Computed values

amorphous SiO2 with 4.1 OH per nm², band of the symmetric Si-Cl stretch of Cl bonded to Si (mixed with the motion of the slab's own bonds; skeletal bend at Si bonded to three Cl and O; one mode per cell) at the reacting site after the step O-H* + SiCl4 → O-SiCl3* + HCl, 1.5 nm² cell; r²SCAN+rVV10 (remark: one small patch, and a learned potential made the glass; the product may have lower forms); mean bond length ⟨r⟩ of the stretching bonds 2.029 Å; longitudinal interatomic force constant (Cartesian IFC) of the bond 15.6 eV/Å²